Calculated properties

At the r2SCAN meta-GGA level, tetragonal KPd6Se2 [P4/mmm, tetragonal] shows a formation energy per atom of -0.36 eV per atom.
According to r2SCAN meta-GGA, τ-Ni21B6Sb2 has a formation energy per atom of -0.24 eV per atom.
At the r2SCAN+U level, monoclinic ScV2O6 [Cm, monoclinic] shows a formation energy per atom of -2.81 eV per atom.
According to r2SCANh, In7Ga24SiN32 [P-43m] has a formation energy per atom of -0.50 eV per atom.
At the r2SCAN meta-GGA level, triclinic Ba8Sr7MoO4(O2)14 [P1, triclinic] shows a formation energy per atom of -2.06 eV per atom.
According to r2SCAN meta-GGA, cubic Fe3Ge [Pm-3m, cubic] has a formation energy per atom of -0.08 eV per atom.
At the r2SCAN+rVV10 level, La4IrTe3 [Cmmm] shows a formation energy per atom of -1.56 eV per atom.
According to r2SCAN+rVV10, hexagonal Nb3Se4 [P6_3/m, hexagonal] has a formation energy per atom of -1.03 eV per atom.
According to r2SCAN meta-GGA, orthorhombic Mo4N3 [Imm2, orthorhombic] has a formation energy per atom of -0.46 eV per atom.
According to r2SCAN meta-GGA, tetragonal BeZnSi2P4 [I-4, tetragonal] has a formation energy per atom of -0.42 eV per atom.
According to r2SCAN meta-GGA, defect chalcopyrite ZnGa2Se4 [I-4, tetragonal] has a formation energy per atom of -0.77 eV per atom.
According to r2SCAN+rVV10, trigonal Rb2Pb2Ge2O7 [P-3m1, trigonal] has a formation energy per atom of -1.80 eV per atom.
At the r2SCAN meta-GGA level, Li4OBr2 [I4/mmm] shows a formation energy per atom of -1.83 eV per atom.
At the r2SCAN+rVV10 level, orthorhombic Cd3ZnO4 [Pmn2_1, orthorhombic] shows a formation energy per atom of -1.31 eV per atom.
At the r2SCAN meta-GGA level, langbeinite-type Ba2Zr2Si3O12 shows a formation energy per atom of -3.36 eV per atom.
According to r2SCAN meta-GGA, rhombohedral La6UO12 [R-3, rhombohedral] has a formation energy per atom of -3.73 eV per atom.
At the r2SCAN meta-GGA level, orthorhombic SrV10O15 [Cmce, orthorhombic] shows a formation energy per atom of -2.67 eV per atom.
According to r2SCAN meta-GGA, trigonal V3W2Mo [P-3m1, trigonal] has a formation energy per atom of -0.10 eV per atom.
According to r2SCAN meta-GGA, gersdorffite (NiAsS) [P2_13, cubic] has a formation energy per atom of -0.38 eV per atom.
At the r2SCAN+rVV10 level, tetragonal La4BiS3 [I4/mmm, tetragonal] shows a formation energy per atom of -2.06 eV per atom.
According to r2SCAN+rVV10, PbSb2O6-type CaSb2O6 [P-31m] has a formation energy per atom of -2.12 eV per atom.
According to GGA-PBEsol, hexagonal Sc2InN [P6_3/mmc, hexagonal] has a formation energy per atom of -1.29 eV per atom.
In experiments on FePO4 (heterosite, Pnma), the formation enthalpy is -299.6 kcal/mol, or -2.165 eV/atom. At the r2SCAN+U level, orthorhombic FePO4 [Pbca, orthorhombic] shows a formation energy per atom of -2.17 eV per atom.
According to r2SCAN meta-GGA, ZrRh3B [Pm-3m] has a formation energy per atom of -0.80 eV per atom.